vdW-DF3-opt2 run on tetragonal W3Nb2V (space group P4/mmm) finished: electronic density of states near the Fermi level (within about 0.2 eV) = 0.710 states/eV per atom
MS0 run on wolframite-type indium orthovanadate, +0.75% biaxial strain in the (100) plane finished: calculated min. direct gap = 2.078 eV
GGA-PBEsol run on tetragonal Zn2SSe (space group P-4m2) (remark: without LO-TO splitting) finished: top zone-centre optical mode = 315 cm⁻¹
RPA@r2SCAN run on Sc2Se3 (space group P-3m1) finished: ΔH_f = -1.8 eV per atom
DSH run on Al4As3Sb (space group Pmm2), at 1.5 GPa finished: calculated band gap E_g = 1.5 eV
GGA-PBEsol run on trigonal Ag2LaBaSb2 (space group P-3m1), on the lattice of BaLaPd2Sb2 finished: electronic density of states near the Fermi level (within about 0.2 eV) = 0.579 states/eV per atom, direction-averaged ω_p = 2.222 eV, free-carrier plasma energy in the ab plane = 2.687 eV, direction-averaged ρλ = 32.36 10⁻¹⁶ Ω m², ρλ perpendicular to the c-axis = 22.45 10⁻¹⁶ Ω m²
r²SCAN run on Li2AcGaSe3S (space group Cm) (remark: without LO-TO splitting) finished: top zone-centre optical mode = 360 cm⁻¹
GW (G0W0 from r2SCAN) run on ZnTe (space group P6422) finished: calculated band gap E_g = 1.5 eV [measured: ZnTe (sphalerite, F-43m): band gap 2.2 eV]
SCAN run on ScNi2Si (space group P63/mmc) finished: ΔH_f = -0.8 eV per atom
DFT-LDA run on orthorhombic MoTiSi (space group Fmmm), on the lattice of ZrMoSi finished: calculated band gap E_g = 0.0 eV
HSE run on In4Br3Cl (space group Cm) finished: ΔH_f = -0.8 eV per atom
TM run on tetragonal InTlSeCl6 (space group I-4) (remark: doubtful) finished: hole effective mass (harmonic mean over directions) = 5.468 m_0
r2SCAN+SOC run on tetragonal ZnCuAgGeTe4 (space group I-4), +0.75% biaxial strain in the (001) plane finished: electronic density of states near the Fermi level (within about 0.2 eV) = 0.067 states/eV per atom
r²SCAN run on Cd3HgSe4 (space group P3m1) finished: calculated min. direct gap = 0.481 eV
r²SCAN run on monoclinic AlHg2CuSeS3 (space group Cm) finished: V/N = 23 A^3/atom
SevenNet-l3i5 (machine-learned potential) run on cubic Ru3NbB (space group Pm-3m) finished: Hill shear modulus = 65.05 GPa, Young's modulus (Voigt–Reuss–Hill average) = 181.2 GPa, elastic stiffness constant C11 = 402.2 GPa, elastic stiffness constant C12 = 220.3 GPa, elastic stiffness constant C44 = 51.84 GPa, Poisson's ratio (Hill) = 0.393